DFT results

Calculations on ordered NaLiTe0.5Se0.5 [R3m, rhombohedral] with PBE yield a lowest optical-branch frequency at the BZ center (negative for an imaginary mode) of 55.89 cm⁻¹.

Calculations on Si2GeSn [P3m1] (+1.5% biaxial strain in the (0001) plane) with GFN1-xTB (tight binding) yield a lowest optical-branch frequency at the BZ center (negative for an imaginary mode) of 39.29 cm⁻¹.